First-principles data

cleavage of the CrO(OH)2–O bond in gas-phase CrO2(OH)2 was studied in CCSD(T)//ωB97X-D3(BJ) (remark: not checked against measurements; some of this molecule's thresholds have a large triples correction), where its bond dissociation energy at 0 K equals 4.85 eV.
vapor-phase Cr(CO)6 splitting into neutral Cr(CO)5 and CO fragments was studied in B2GP-PLYP-D3(BJ)//ωB97X-D3(BJ) (remark: not checked against measurements), where its bond dissociation energy at 0 K equals 2.05 eV.
the gas-phase dissociation Te(tBu) → Te + tBu was studied in r²SCAN-D4//ωB97X-D3(BJ) (remark: not checked against measurements), where its bond dissociation energy at 0 K equals 1.81 eV.
the gas-phase dissociation Ti(NMe2) → Ti + NMe2 was studied in B2GP-PLYP-D3(BJ)//ωB97X-D3(BJ) (remark: not checked against measurements; a ground state's spin is unsure), where its bond dissociation energy at 0 K equals 2.74 eV.
Within CCSD(T)//ωB97X-D3(BJ), the gas-phase dissociation NbMe3 → NbMe2 + CH3 (remark: not checked against measurements) is found to have a bond dissociation energy at 0 K of 2.80 eV.
the gas-phase dissociation PCl2(SH) → PCl2 + SH was studied in PBE0-D3(BJ)//ωB97X-D3(BJ) (remark: not checked against measurements), where its bond dissociation energy at 0 K equals 2.61 eV.
the gas-phase dissociation In(C5Me5)Me → InMe + C5Me5 was studied in B2GP-PLYP-D3(BJ)//ωB97X-D3(BJ) (remark: not checked against measurements), where its bond dissociation energy at 0 K equals 1.12 eV.
Within B2GP-PLYP-D3(BJ)//ωB97X-D3(BJ), cleavage of the SnH(NH3)–H bond in gas-phase SnH2(NH3) (remark: not checked against measurements) is found to have a bond dissociation energy at 0 K of 2.67 eV.
the gas-phase dissociation EtPO3H2 → CH2P(O)(OH)2 + CH3 (parent molecule: ethylphosphonic acid) was studied in CCSD(T)//ωB97X-D3(BJ) (remark: not checked against measurements), where its bond dissociation energy at 0 K equals 3.84 eV.
Within PBE0-D3(BJ)//ωB97X-D3(BJ), vapor-phase InO(OH) splitting into neutral InO and OH fragments (remark: not checked against measurements) is found to have a bond dissociation energy at 0 K of 2.83 eV.
cleavage of the MoH2–H bond in gas-phase MoH3 was studied in B2GP-PLYP-D3(BJ)//ωB97X-D3(BJ) (remark: not checked against measurements), where its bond dissociation energy at 0 K equals 2.37 eV.
Within B2GP-PLYP-D3(BJ)//ωB97X-D3(BJ), cleavage of the SO(OH)–O bond in gas-phase SO2(OH) (remark: not checked against measurements) is found to have a bond dissociation energy at 0 K of 3.68 eV.
the gas-phase dissociation BMe2 → BMe + CH3 was studied in ωB97M-V//ωB97X-D3(BJ) (remark: not checked against measurements), where its bond dissociation energy at 0 K equals 3.12 eV.
vapor-phase Ni(O2CH)2 splitting into neutral Ni(O2CH) and O2CH fragments was studied in ωB97M-V//ωB97X-D3(BJ) (remark: not checked against measurements; a ground state's spin is unsure), where its bond dissociation energy at 0 K equals 4.19 eV.
Within CCSD(T)//ωB97X-D3(BJ), cleavage of the IrCl3–F bond in gas-phase IrFCl3 (remark: not checked against measurements) is found to have a bond dissociation energy at 0 K of 3.10 eV.
the gas-phase dissociation SnCl3(OPh) → SnCl3 + OPh was studied in B2GP-PLYP-D3(BJ)//ωB97X-D3(BJ) (remark: not checked against measurements; spin-contaminated), where its bond dissociation energy at 0 K equals 2.56 eV.